First-principles data

With r2SCAN meta-GGA, we obtain for a neutral Si-on-Ge antisite in Zr2Ti2GeSi (space group P4mm) (24-atom cell) an electronic density of states near the Fermi level (within about 0.4 eV) of 0.781 states/eV per atom. Calculations on a neutral Rh-on-Mg antisite (RhMg) (site 2 of 2) in Mg2FeRh4Ge (space group P4/mmm, No. 123) (32-atom cell) with DFT (PBEsol) yield an electronic density of states near the Fermi level (within about 0.4 eV) of 0.499 states/eV per atom, a spin polarization near the Fermi level of -6.56 %, a total magnetic moment per cell of 18.62 μ_B and a largest on-site spin moment of 3.296 μ_B. Calculations on LaVN2 (space group P31, No. 144) with r2SCAN meta-GGA yield an electronic density of states near the Fermi level (within about 0.4 eV) of 0.590 states/eV per atom. With OFR2, we obtain for the neutral Sc vacancy (VSc) (15-fold site) in Sc5Sn3 (space group P63/mcm, No. 193) (32-atom cell) an electronic density of states near the Fermi level (within about 0.4 eV) of 0.790 states/eV per atom. Calculations on a Ge-for-Sn substitution (GeSn) in CaMgSn (space group P4/nmm, No. 129) (1 in 8) with DFT (PBEsol) yield an electronic density of states near the Fermi level (within about 0.4 eV) of 0.244 states/eV per atom. Calculations on neutral H at an interstitial site (H(i)) in Sc2PdGa3 (space group P63/mmc, No. 194) (36-atom cell) with GAM yield an electronic density of states near the Fermi level (within about 0.4 eV) of 0.739 states/eV per atom. With BEEF-vdW, we obtain for a Si-for-C substitution (SiC) (site 1 of 2) in Mo2C (space group P-31m, No. 162) (1 in 9) an electronic density of states near the Fermi level (within about 0.4 eV) of 0.614 states/eV per atom. Calculations on a Sn-for-Al substitution (SnAl) (site 2 of 4) in Sr3MgAl8 (space group R3m, No. 160) (1 in 32) with HSE06 hybrid DFT (remark: doubtful) yield an electronic density of states near the Fermi level (within about 0.4 eV) of 0.456 states/eV per atom. Calculations on a neutral Pt-on-Si antisite (PtSi) in Zr2PtSi2 (space group Immm, No. 71) (35-atom cell) with DFT (PBEsol) yield an electronic density of states near the Fermi level (within about 0.4 eV) of 0.553 states/eV per atom. With r2SCAN meta-GGA, we obtain for Sn substituting for In (site 2 of 2) in Rh4NiZnIn2 (space group P4/mmm) (12.5% Sn) an electronic density of states near the Fermi level (within about 0.4 eV) of 0.528 states/eV per atom, a spin polarization near the Fermi level of -53.95 %, a total magnetic moment per cell of 8.521 μ_B and a largest on-site spin moment of 1.128 μ_B. With TM, we obtain for the neutral Au vacancy (VAu) in AuInSn (space group P63mc, No. 186) (24-atom cell) an electronic density of states near the Fermi level (within about 0.4 eV) of 0.425 states/eV per atom. Calculations on the neutral Ni vacancy (VNi) (site 3 of 3) in Fe4Pt3Ni5 (space group Pm, No. 6) (24-atom cell) with BLYP yield an electronic density of states near the Fermi level (within about 0.4 eV) of 0.973 states/eV per atom, a spin polarization near the Fermi level of -50.59 %, a total magnetic moment per cell of 30.78 μ_B and a largest on-site spin moment of 2.834 μ_B.